DFT results

Compound, Space group, Functional, Formation energy from the elements [eV atom⁻¹]
trigonal BaBi₂O₆, P3̄1m, SevenNet-0+D3(BJ) (machine-learned potential), -1.5